Calculated properties

Pca21-HfO2 90° domain wall (head-to-tail, (101) plane), a twin that exchanges a and c, by the operation (c,-b,a); LDA on r²SCAN+rVV10 geometries (remark: not checked against measurements); domain wall energy 640.6 mJ/m²; DW motion barrier for a uniform one-step displacement of the whole wall, O confined to its cation tetrahedron 89.5 mJ/m²
180° DW on (100) in o-ZrO2 (Pca21), -2% biaxial strain orthogonal to the polarization axis, tetragonal pattern maintained and polar layers in register; HSE06 on r²SCAN+rVV10 geometries (remark: not checked against measurements); domain wall energy 208.1 mJ/m²; DW motion barrier for a uniform one-step displacement of the whole wall, O confined to its cation tetrahedron 53.2 mJ/m²